First-principles data

| formula | functional | remark | result |
|---|---|---|---|
| individual Cu ad-atom on Cu(111) whose topmost layer has one in four atoms replaced by Al | r2SCAN+rVV10 | not checked against measurements; the added element's arrangement is assumed | lowest-barrier direction's hop activation energy 0.192 eV |
| Cu monomer on Mo(110) with a quarter of the first-layer atoms replaced by Au | r2SCAN+rVV10 | not checked against measurements; the added element's arrangement is assumed | lowest-barrier direction's hop activation energy 0.567 eV; adatom–surface atom exchange barrier, E_ex 0.497 eV |
| single Ir adatom on a pseudomorphic Cu monolayer on Ir(111) | RPBE | not checked against measurements; the added element's arrangement is assumed | lowest-barrier direction's hop activation energy 0.146 eV; adatom–surface atom exchange barrier, E_ex 0.372 eV |
| single Cu atom adsorbed on W(110) at a biaxial strain of −3% | DFT-PBEsol | not checked against measurements | lowest-barrier direction's hop activation energy 0.304 eV |
| Ru monomer on Ta(110) | r2SCAN+rVV10 | this method missed its lab check on barriers | lowest-barrier direction's hop activation energy 0.676 eV |
| single Mo adatom on one pseudomorphic layer of Pd grown on Ru(0001) | RPBE | not checked against measurements; functionals disagree on its spin; the added element's arrangement is assumed | lowest-barrier direction's hop activation energy 0.073 eV |
| Ru monomer on Co(0001) with a quarter of the first-layer atoms replaced by Ag | r2SCAN+rVV10 | not checked against measurements; the added element's arrangement is assumed | lowest-barrier direction's hop activation energy 1.015 eV; adatom–surface atom exchange barrier, E_ex 1.380 eV |